DFT results

r2SCAN+rVV10 run on cubic CuI(110) covered by hexagonal Ti2AlC(0001) finished: closest atomic contact across the interface = 2.52 Å, interface dipole = 0.971 eV
r2SCAN+rVV10 run on SiO2(101) (P43212) covered by orthorhombic BaSiN2(010) finished: closest atomic contact across the interface = 1.67 Å
r2SCAN+rVV10 run on rhombohedral perovskite PrAlO3(01-12) covered by cubic Si(100), fit 3 finished: closest atomic contact across the interface = 1.66 Å
r2SCAN+rVV10 run on PbFCl-type NdSF(001) covered by L12 VRh3(100) finished: closest atomic contact across the interface = 2.38 Å, interface dipole = 0.207 eV
r2SCAN+rVV10 run on grossite CaAl4O7(100) covered by cubic Ti2C(111) finished: closest atomic contact across the interface = 1.89 Å, interface dipole = 2.85 eV
r2SCAN+rVV10 run on hexagonal ZnS(0001)A covered by fcc Cu(111) finished: closest atomic contact across the interface = 2.16 Å, interface dipole = -0.401 eV
r2SCAN+rVV10 run on P4/mmm FePd(101) on P42/mnm TiO2(101) finished: closest atomic contact across the interface = 2.05 Å, interface dipole = 0.0522 eV
r2SCAN+rVV10 run on cubic Si(111) covered by trigonal BiPO4(0001) finished: closest atomic contact across the interface = 1.71 Å